When monoclinic Li<sub>4</sub>GeIrO<sub>6</sub> (C2) is calculated with r²SCAN, the electron effective mass along b is 7.4 m₀ and the electron effective mass along [100] is 18 m₀.
When trigonal ZrCdCl<sub>6</sub> (P-31m) is calculated with r2SCAN+rVV10, the m<sub>n</sub>* parallel to the (001) plane is 16 m₀ and the electron effective mass along c is 2.7 m₀.
When orthorhombic GaPdLiO<sub>4</sub> (Imma) is calculated with r²SCAN, the electron effective mass along c is 0.73 m₀, the electron effective mass along b is 0.82 m₀ and the electron effective mass along [100] is 0.84 m₀.
We ran r²SCAN on TlClO4 (Pnma) and found that its electron effective mass along c is 0.61 m₀, its electron effective mass along [100] is 0.79 m₀ and its electron effective mass along b is 0.85 m₀.